First-principles data

Task: estimate the DFT-r2SCAN result for Cu substituting for Si at the coincidence interface of Si-terminated CoSi2(111) with N-terminated WC-type TaN(0001) (substituting on the most compressed Si site, one solute atom per 0.86 nm², matched at 7:12 surface cells, rotated by 10.9°, TaN strained by -2.2% and -2.2%) (remark: not checked against measurements; an idealized interface, with no sites tried inside the TaN; a lower structure may exist; the clean interface may be only metastable).
Answer: segregation energy from a substitutional site in bulk CoSi2 (negative if bound) -0.03 eV

Task: estimate the DFT-r2SCAN result for Mo substituting for Si at the coincidence interface of Si-terminated CoSi2(111) with β-Si3N4(0001) (substituting for Si 2.3 Å from the interface plane, one solute atom per 0.49 nm², matched at 4:1 surface cells, rotated by 0°, Si3N4 strained by -1.2% and -1.2%) (remark: not checked against measurements; an idealized interface, with no sites tried inside the Si3N4; depends on the coverage, as the cell is narrow).
Answer: segregation energy from a substitutional site in bulk CoSi2 (negative if bound) 0.02 eV